{"compound": "(100) LaSnO surface", "space_group": "P4/nmm, tetragonal", "system": "film 10.1 angstroms in thickness", "method": "HSEsol", "calculated bandgap energy [eV]": 0.00}
{"compound": "In8TeS2Se5", "system": "two-dimensional structure", "method": "HISS", "remark": "doubtful", "VBM depth below vacuum [eV]": 6.63}
{"compound": "tetragonal spinel ZnV2O4", "system": "Zn-site Pb (Pb_Zn), 1-in-4 replacement", "method": "DFT (r2SCAN)", "remark": "not the ground state; doubtful: the cells may differ in a second way, such as a distortion that only some of them made, so their differences needn't come from the stated change", "N(E) within ~0.4 eV of EF [states/eV per atom]": 0.437}
{"compound": "tetragonal perovskite SrHfO3", "system": "Sr-site Rb (RbSr), 1-in-8 replacement", "method": "r²SCAN+rVV10", "remark": "doubtful: the moment doesn't fit the electron count, so bands are partly filled on this k-mesh", "net spin magnetisation per cell [μ_B]": 0.687, "highest spin moment of any atom [μ_B]": 0.044}
{"compound": "MgPd3In3", "space_group": "R-3m, rhombohedral", "system": "In-site Ga (GaIn), 1-in-12 replacement", "method": "DFT (r2SCAN)", "N(E) within ~0.4 eV of EF [states/eV per atom]": 0.380}
{"compound": "La2Zn4Ga3Sn", "space_group": "C222", "system": "Sr substituting for La, 1 in 6", "method": "DFT (r2SCAN)", "energy of substitution [eV]": 0.75}
{"compound": "SrGeV2O8", "space_group": "C2/m", "system": "(100) surface, 12.6 Å film", "method": "DFT-LDA", "conduction band minimum below the vacuum level [eV]": 5.47}
{"compound": "CaSb2F12", "space_group": "P-1, triclinic", "method": "rVV10", "CBM effective mass [m₀]": 0.89}
{"compound": "TaNb2WSe8", "space_group": "Pmm2", "system": "neutral O interstitial, 24-atom cell", "method": "r²SCAN+D3(BJ)", "remark": "doubtful: the cells may differ in a second way, such as a distortion that only some of them made, so their differences needn't come from the stated change", "N(E) within ~0.4 eV of EF [states/eV per atom]": 0.391}
{"compound": "NaSrRhF6", "space_group": "P312, trigonal", "system": "neutral O interstitial defect (O_i), 27-atom cell, μi = μi(pure element)", "method": "r²SCAN+D3(BJ)", "E_form [eV]": 1.22}
{"compound": "Y6TaNbO14", "space_group": "C2, monoclinic", "method": "DFT-LDA", "remark": "doubtful: it includes the strain energy of another functional's geometry", "formation enthalpy [eV/atom]": -3.94}
{"compound": "V3Se2", "space_group": "I4/mmm, tetragonal", "method": "rev-vdW-DF2", "remark": "doubtful: it relaxed to a cell whose proportions differ from the given one's by over 8%", "V/N [A^3/atom]": 16.4}
{"compound": "Ca4Au6In2AlGa7", "space_group": "I-42m", "method": "DFT (r2SCAN)", "N(E) within ~0.4 eV of EF [states/eV per atom]": 0.376, "energy relative to the composition-weighted average of Ca2Au3InGa4 and Ca2Au3InAl4 in their P-4m2 forms [meV atom⁻¹]": -9.349}
{"compound": "In3AlP2As2", "space_group": "Cmm2, orthorhombic", "method": "DFT (r2SCAN)", "lattice parameter along the a axis [Å]": 8.315, "b-axis lattice constant [Å]": 8.345, "cell parameter along the c axis [Å]": 5.894}
{"compound": "Ru2Co3", "space_group": "P3m1", "method": "DFT (r2SCAN)", "N(E) within ~0.4 eV of EF [states/eV per atom]": 0.950, "electron spin polarization in an energy window around EF [%]": -35.73, "highest spin moment of any atom [μ_B]": 1.924}
{"compound": "(001) NiFe surface", "space_group": "I4_1/amd, tetragonal", "system": "film 12.4 angstroms in thickness", "method": "DFT (r2SCAN)", "remark": "doubtful", "N(E) within ~0.2 eV of EF [states/eV per atom]": 0.786, "electron spin polarization in an energy window around EF [%]": -48.56}
{"compound": "(110) V4Fe5Al surface", "space_group": "P4/mmm, tetragonal", "system": "film 6.0 angstroms in thickness", "method": "DFT (r2SCAN)", "remark": "doubtful", "specific surface energy [J m-2]": 2.35}
{"compound": "RbNaMgO2", "space_group": "C2/c", "system": "(001) surface, 9.3 Å film", "method": "DFT-LDA", "remark": "doubtful: it includes the strain energy of another functional's geometry", "specific surface energy [J m-2]": 0.88}
{"compound": "(100) K2PtAs2 surface", "space_group": "Cmcm, orthorhombic", "system": "film 12.6 angstroms in thickness", "method": "hybrid DFT (HSE06)", "conduction band minimum below the vacuum level [eV]": 2.01}
{"compound": "Sn3Cu2Ag", "space_group": "R-3c, rhombohedral", "method": "AM05", "remark": "doubtful: it includes the strain energy of another functional's geometry", "energy relative to the composition-weighted average of SnCu and SnAg in their P63/mmc forms [meV atom⁻¹]": 23.19}
{"compound": "(110) CsCl-type CsH surface", "system": "film 7.9 angstroms in thickness", "method": "vdW-DF-C09", "VBM depth below vacuum [eV]": 2.50}
{"compound": "Mg2SnSiN4", "space_group": "P222_1, orthorhombic", "system": "N-site P (PN) (next to 2 Si), x_P = 6.25%", "method": "hybrid DFT (HSE06)", "calculated max. energy gap near EF [eV]": 2.049, "calculated energy gap between occupied and unoccupied states [eV]": 2.049}
{"compound": "(101) ordered Hf0.8Zr0.2Co surface", "space_group": "P4/mmm, tetragonal", "system": "film 9.2 angstroms in thickness", "method": "hybrid DFT (HSE06)", "N(E) within ~0.2 eV of EF [states/eV per atom]": 0.350, "electron spin polarization in an energy window around EF [%]": 28.88, "highest spin moment of any atom [μ_B]": 1.738}
{"compound": "Ho2Fe6BC3", "space_group": "P-6m2, hexagonal", "method": "DFT (PBEsol)", "magnetic moment [Bohr magnetons per atom]": 0.76}